Relaxed structures from a DFT study of Ca on Hf's site next to interstitial H in HfO2 (P21/c)

They can include metastable forms and reference structures, such as a clean host or a free molecule. Learned potentials proposed many of the starting structures, and made any amorphous part.

A periodic cell (CaHHf47O96, charge -1), relaxed in HSE06:
145
Lattice="-4.2489 10.3633 -5.2169 4.2489 10.3633 5.2169 11.0918 -5.1816 -5.2374" pbc="T T T"
Hf 7.715 5.372 -8.92
O 6.164 6.557 -7.95
O 6.551 3.955 -7.834
O 6.664 9.046 -7.732
O 8.656 0.939 -7.074
H 9.097 1.814 -6.971
O 8.459 6.006 -7.011
O 3.346 6.065 -7.046
O 8.495 11.244 -7.043
Hf 5.058 4.981 -6.761
Hf 5.076 10.155 -6.756
Ca 7.156 2.478 -6.261
Hf 2.189 7.567 -6.32
Hf 7.306 7.562 -6.327
O 9.224 3.329 -6.114
O 9.029 -1.701 -6.033
O 3.888 3.452 -6.042
O -1.188 8.629 -6.036
O 3.909 8.641 -6.031
O 9.038 8.638 -6.048
O 5.73 6.498 -5.36
O 10.872 11.619 -5.373
O 10.853 -3.943 -5.344
O 10.885 1.207 -5.345
O 0.629 6.446 -5.344
O 10.846 6.437 -5.345
O 0.616 11.616 -5.315
O 5.729 11.633 -5.346
O 5.589 1.178 -5.23
O 6.077 4.045 -5.059
O 1.113 9.113 -5.116
O 6.222 9.129 -5.127
O 2.935 6.911 -4.423
O 8.037 6.924 -4.427
O -2.179 12.089 -4.394
O 2.922 12.109 -4.403
O 8.042 12.08 -4.439
O 8.065 1.698 -4.293
Hf 9.735 2.784 -4.167
Hf 4.659 7.997 -4.153
Hf 9.759 -2.369 -4.136
Hf 4.638 2.8 -4.132
Hf -0.45 7.994 -4.148
Hf 9.759 7.994 -4.145
Hf -0.459 13.165 -4.126
Hf 4.652 13.171 -4.149
Hf 9.764 13.177 -4.138
Hf 6.857 0.239 -3.702
Hf 11.994 0.218 -3.705
Hf 1.772 5.407 -3.706
Hf 6.851 5.419 -3.712
Hf 11.985 5.392 -3.714
Hf 1.76 10.584 -3.699
Hf 6.881 10.583 -3.708
Hf 11.974 10.585 -3.741
Hf 6.855 15.763 -3.719
O 8.596 4.344 -3.479
O 8.582 -0.889 -3.409
O 3.465 4.321 -3.406
O -1.626 9.502 -3.434
O 3.483 9.509 -3.432
O 8.583 9.481 -3.424
O 8.51 14.643 -3.425
O 3.48 14.687 -3.433
O 10.395 11.628 -2.812
O 10.438 1.334 -2.731
O 5.291 1.351 -2.678
O 0.199 6.511 -2.727
O 5.296 6.525 -2.732
O 10.42 6.53 -2.736
O 0.2 11.703 -2.717
O 5.302 11.7 -2.739
O 5.29 16.885 -2.739
O 5.776 -1.339 -2.508
O 0.713 3.817 -2.503
O 5.783 3.854 -2.483
O 10.892 3.853 -2.514
O 0.691 9.028 -2.515
O 5.788 9.029 -2.513
O 10.933 9.047 -2.507
O 0.678 14.212 -2.495
O 5.768 14.21 -2.509
O 2.498 0.842 -1.797
O 7.58 0.832 -1.761
O 2.494 6.047 -1.802
O 7.61 6.051 -1.811
O 12.738 6.057 -1.826
O 2.501 11.229 -1.808
O 7.603 11.23 -1.814
O 2.498 16.409 -1.813
Hf 9.328 4.967 -1.555
Hf 4.232 -0.213 -1.529
Hf -0.788 4.877 -1.517
Hf 4.217 4.965 -1.527
Hf -0.885 10.126 -1.52
Hf 4.223 10.148 -1.54
Hf 9.352 10.179 -1.525
Hf -0.887 15.333 -1.53
Hf 4.217 15.334 -1.535
Hf 1.35 2.34 -1.069
Hf 6.432 2.377 -1.087
Hf 11.55 2.38 -1.105
Hf 1.324 7.566 -1.079
Hf 6.449 7.566 -1.097
Hf 11.554 7.562 -1.103
Hf 1.323 12.73 -1.088
Hf 6.435 12.742 -1.098
Hf 1.331 17.926 -1.098
O 3.055 3.445 -0.806
O 8.161 3.454 -0.836
O 13.269 3.467 -0.818
O 3.061 8.632 -0.822
O 8.168 8.647 -0.82
O 3.039 13.825 -0.812
O 4.881 6.44 -0.124
O 9.982 6.437 -0.139
O 4.858 11.615 -0.128
O 0.268 3.89 0.119
O 5.35 3.928 0.116
O 10.455 3.93 0.087
O 0.314 9.114 0.125
O 5.362 9.112 0.098
O 10.496 9.086 0.095
O 0.245 14.295 0.115
O 5.341 14.301 0.102
O 0.256 19.455 0.085
O 2.083 6.904 0.804
O 7.181 6.916 0.796
O 12.302 6.893 0.778
O 2.072 12.075 0.792
O 7.128 12.121 0.819
O 2.081 17.261 0.799
Hf 3.793 7.989 1.074
Hf 8.906 8.001 1.065
Hf 3.786 13.16 1.071
Hf 6.011 5.402 1.511
Hf 6.006 10.578 1.513
O 2.624 4.319 1.801
O 2.623 9.495 1.802
O 7.731 9.507 1.79
O 2.615 14.643 1.828
O 4.447 6.519 2.482
O 4.442 11.692 2.495
O 4.929 9.025 2.705
Hf 3.357 10.144 3.69

A periodic cell (CaHHf47O96, charge -2, net moment 1 μB), relaxed in HSE06:
145
Lattice="-4.2489 10.3633 -5.2169 4.2489 10.3633 5.2169 11.0918 -5.1816 -5.2374" pbc="T T T"
Hf 7.718 5.401 -8.932
O 6.16 6.562 -7.95
O 6.58 3.957 -7.842
O 6.667 9.052 -7.727
O 8.49 0.724 -7.062
O 3.351 6.058 -7.029
O 8.48 6.068 -7.043
O 8.496 11.25 -7.041
Hf 5.081 4.968 -6.759
Hf 5.078 10.154 -6.753
Ca 7.263 2.414 -6.318
Hf 2.181 7.564 -6.3
Hf 7.306 7.57 -6.327
O 9.057 -1.776 -6.057
O 3.897 3.45 -6.042
O 9.127 3.539 -5.987
O -1.19 8.626 -6.021
O 3.91 8.638 -6.029
O 9.027 8.661 -6.034
O 5.735 6.493 -5.359
O 10.86 11.633 -5.376
O 10.857 -3.935 -5.346
O 10.861 1.262 -5.349
O 0.625 6.439 -5.328
O 10.854 6.447 -5.348
O 0.616 11.622 -5.311
O 5.725 11.632 -5.342
O 5.611 1.18 -5.234
O 6.106 4.03 -5.072
O 1.112 9.111 -5.098
O 6.218 9.13 -5.121
O 2.941 6.908 -4.416
O 8.047 6.908 -4.435
O -2.201 12.146 -4.397
O 2.924 12.11 -4.396
O 8.033 12.086 -4.434
O 8.08 1.706 -4.275
Hf 9.764 -2.363 -4.147
Hf 4.668 2.797 -4.145
Hf 9.742 2.806 -4.148
Hf -0.489 7.989 -4.085
Hf 4.659 7.993 -4.15
Hf 9.762 7.996 -4.141
Hf -0.467 13.183 -4.128
Hf 4.654 13.173 -4.142
Hf 9.774 13.173 -4.138
Hf 6.866 0.246 -3.704
Hf 11.986 0.225 -3.711
Hf 1.779 5.39 -3.697
Hf 6.861 5.409 -3.714
Hf 11.994 5.391 -3.715
Hf 1.759 10.582 -3.697
Hf 6.881 10.583 -3.701
Hf 11.99 10.582 -3.68
Hf 6.865 15.764 -3.703
O -1.582 9.626 -3.488
O 8.588 -0.883 -3.415
O 3.486 4.312 -3.406
O 8.587 4.337 -3.421
O 3.489 9.513 -3.431
O 8.565 9.468 -3.416
O 8.52 14.642 -3.419
O 3.488 14.696 -3.431
O 10.335 11.629 -2.824
O 10.439 1.331 -2.72
O 5.297 1.35 -2.676
O 0.253 6.485 -2.725
O 5.31 6.522 -2.734
O 10.421 6.508 -2.739
O 0.219 11.736 -2.717
O 5.303 11.701 -2.732
O 5.295 16.886 -2.726
O 5.777 -1.336 -2.496
O 0.699 3.826 -2.509
O 10.896 3.848 -2.51
O 5.801 3.85 -2.484
O 0.706 9.047 -2.497
O 5.786 9.027 -2.506
O 10.894 9.003 -2.514
O 0.683 14.231 -2.49
O 5.774 14.21 -2.505
H -1.468 7.846 -2.152
O 7.584 0.831 -1.754
O 2.494 0.859 -1.785
O 12.729 6.034 -1.819
O 2.526 6.056 -1.8
O 7.616 6.061 -1.8
O 2.501 11.224 -1.797
O 7.6 11.222 -1.806
O 2.5 16.405 -1.801
Hf 4.222 -0.218 -1.507
Hf -0.903 4.961 -1.544
Hf 4.231 4.968 -1.532
Hf 9.331 4.969 -1.54
Hf -0.868 10.18 -1.528
Hf 4.224 10.15 -1.534
Hf 9.362 10.184 -1.525
Hf -0.883 15.343 -1.515
Hf 4.225 15.338 -1.525
Hf 1.33 2.383 -1.078
Hf 6.435 2.374 -1.083
Hf 11.553 2.378 -1.098
Hf 1.33 7.563 -1.081
Hf 6.459 7.572 -1.09
Hf 11.559 7.553 -1.1
Hf 6.444 12.741 -1.093
Hf 1.335 12.752 -1.081
Hf 1.332 17.926 -1.088
O 3.058 3.461 -0.81
O 8.16 3.455 -0.82
O 13.27 3.467 -0.818
O 3.072 8.631 -0.818
O 8.169 8.657 -0.802
O 3.066 13.807 -0.83
O 4.894 6.444 -0.121
O 9.982 6.441 -0.125
O 4.87 11.612 -0.123
O 0.246 3.93 0.121
O 5.356 3.933 0.118
O 10.459 3.932 0.096
O 0.331 9.117 0.124
O 5.368 9.115 0.107
O 10.506 9.085 0.101
O 0.244 14.286 0.117
O 5.359 14.293 0.099
O 0.259 19.468 0.08
O 2.087 6.902 0.8
O 7.187 6.924 0.81
O 12.3 6.893 0.791
O 2.077 12.082 0.802
O 7.145 12.117 0.819
O 2.054 17.279 0.81
Hf 3.801 7.99 1.076
Hf 8.915 8.007 1.076
Hf 3.807 13.16 1.078
Hf 6.016 5.406 1.517
Hf 6.016 10.584 1.524
O 2.626 4.335 1.807
O 2.631 9.493 1.803
O 7.732 9.507 1.808
O 2.649 14.659 1.756
O 4.453 6.525 2.482
O 4.441 11.689 2.497
O 4.934 9.027 2.708
Hf 3.364 10.143 3.693

A periodic cell (CaHHf47O96, charge -3), relaxed in HSE06:
145
Lattice="-4.2489 10.3633 -5.2169 4.2489 10.3633 5.2169 11.0918 -5.1816 -5.2374" pbc="T T T"
Hf 7.717 5.398 -8.939
O 6.155 6.559 -7.948
O 6.561 3.955 -7.848
O 6.653 9.046 -7.731
O 8.456 0.62 -6.958
O 8.47 6.05 -7.039
O 3.344 6.052 -7.033
O 8.496 11.246 -7.048
Hf 5.076 4.972 -6.766
Hf 5.076 10.158 -6.756
H 8.09 -0.075 -6.386
Ca 7.283 2.461 -6.329
Hf 2.188 7.572 -6.315
Hf 7.298 7.563 -6.336
O 3.907 3.443 -6.065
O 8.899 -1.652 -5.95
O 9.196 3.463 -6.025
O -1.194 8.617 -6.017
O 9.026 8.646 -6.036
O 3.913 8.652 -6.032
O 5.733 6.494 -5.362
O 10.87 11.611 -5.386
O 10.794 -3.958 -5.325
O 5.63 1.188 -5.256
O 10.901 1.219 -5.335
O 0.62 6.449 -5.346
O 10.853 6.445 -5.343
O 0.615 11.615 -5.322
O 5.727 11.632 -5.337
O 6.124 4.032 -5.089
O 1.104 9.114 -5.101
O 6.225 9.13 -5.124
O 2.954 6.949 -4.444
O 8.044 6.903 -4.437
O -2.204 12.091 -4.425
O 2.922 12.103 -4.398
O 8.04 12.075 -4.436
O 8.084 1.679 -4.299
Hf 9.744 -2.359 -4.155
Hf 4.669 2.812 -4.16
Hf 9.75 2.781 -4.182
Hf 4.662 8.002 -4.152
Hf -0.502 13.163 -4.161
Hf -0.461 7.99 -4.112
Hf 9.756 7.979 -4.142
Hf 4.65 13.168 -4.146
Hf 9.772 13.173 -4.14
Hf 11.972 10.552 -3.75
Hf 6.851 0.245 -3.691
Hf 11.976 0.225 -3.726
Hf 1.777 5.42 -3.731
Hf 6.857 5.404 -3.712
Hf 11.999 5.39 -3.712
Hf 1.753 10.584 -3.694
Hf 6.878 10.582 -3.701
Hf 6.849 15.752 -3.705
O 3.563 4.39 -3.472
O 8.562 -0.895 -3.379
O 8.588 4.32 -3.438
O -1.624 9.518 -3.425
O 3.49 9.518 -3.427
O 8.571 9.468 -3.422
O 8.513 14.637 -3.429
O 3.476 14.681 -3.425
O 10.375 11.623 -2.833
O 10.433 1.323 -2.716
O 5.29 1.354 -2.687
O 0.206 6.53 -2.723
O 5.329 6.542 -2.737
O 10.413 6.502 -2.741
O 0.211 11.718 -2.729
O 5.303 11.702 -2.734
O 5.289 16.882 -2.731
O 1.006 3.872 -2.638
O 5.771 -1.333 -2.495
O 5.813 3.849 -2.488
O 10.898 3.838 -2.514
O 0.686 9.038 -2.503
O 5.792 9.038 -2.504
O 10.909 9.008 -2.518
O 0.676 14.213 -2.493
O 5.769 14.205 -2.526
O 2.488 0.846 -1.812
O 7.582 0.846 -1.757
O 12.731 6.038 -1.809
O 2.53 6.088 -1.833
O 7.623 6.053 -1.808
O 2.501 11.222 -1.797
O 7.604 11.223 -1.814
O 2.491 16.401 -1.793
Hf -0.723 4.753 -1.633
Hf 9.329 4.952 -1.555
Hf 4.195 -0.205 -1.522
Hf 4.203 4.955 -1.549
Hf 4.226 10.144 -1.524
Hf -0.877 10.152 -1.517
Hf 9.347 10.182 -1.527
Hf -0.892 15.324 -1.54
Hf 4.213 15.313 -1.518
Hf 1.223 2.399 -1.135
Hf 6.423 2.378 -1.083
Hf 11.554 2.372 -1.105
Hf 1.312 7.547 -1.079
Hf 11.547 7.534 -1.084
Hf 6.45 7.558 -1.095
Hf 1.35 12.741 -1.078
Hf 6.43 12.75 -1.091
Hf 1.33 17.92 -1.091
O 3.039 3.478 -0.816
O 8.154 3.454 -0.818
O 13.272 3.452 -0.818
O 3.065 8.637 -0.813
O 8.164 8.646 -0.814
O 3.042 13.82 -0.81
O 4.891 6.428 -0.131
O 9.968 6.425 -0.127
O 4.886 11.602 -0.125
O 5.368 14.295 0.049
O 0.277 3.896 0.143
O 5.353 3.918 0.115
O 10.458 3.922 0.086
O 0.351 9.118 0.129
O 5.37 9.095 0.101
O 10.471 9.092 0.105
O 0.237 14.282 0.114
O 0.26 19.456 0.078
O 2.113 6.876 0.791
O 7.181 6.905 0.803
O 12.279 6.883 0.806
O 2.076 12.081 0.82
O 7.169 12.122 0.8
O 2.041 17.294 0.872
Hf 3.801 7.98 1.072
Hf 8.907 7.993 1.075
Hf 3.827 13.149 1.169
Hf 6.002 5.387 1.513
Hf 6.031 10.586 1.505
O 2.674 14.728 1.724
O 2.61 4.309 1.808
O 2.621 9.472 1.812
O 7.737 9.487 1.8
O 4.444 6.497 2.475
O 4.462 11.573 2.469
O 4.937 8.981 2.706
Hf 3.37 10.135 3.69
